According to r²SCAN+rVV10, the (11-22) surface of PbSb2O6-type CaSb2O6 (P-31m) has a surface energy σ of 1.3 J m⁻². At the r2SCAN level, Ga8Si7CO28 (P1, triclinic) shows a formation energy of -2.4 eV atom⁻¹. According to r²SCAN+rVV10, a (011) slab of triclinic CuV2O6 has a surface energy σ of 1.1 J m⁻². According to r²SCANh, Ag4MnIr3(SO4)8 (P-1, triclinic) has a mean atomic volume of 13 Å^3/atom. According to r2SCAN, TiV3C2As2 (P3m1) has a D_calc of 6.42 g cm⁻³, a decomposition energy (negative if stable) of 0 meV atom⁻¹, an atomization energy per atom of 5.69 eV atom⁻¹ and a density of states at the Fermi level of 0.32 per eV per atom. According to r2SCAN, the (013) surface of Ca3Pd4As4 (Immm) has a vacuum work function of 3.5 eV. At the HSE06 level, Al7TiW12O48 (P1, triclinic) shows a calculated band gap of 2.4 eV. At the r2SCAN level, GdIn3 (Pm-3m, cubic) shows a compression modulus of 60 GPa.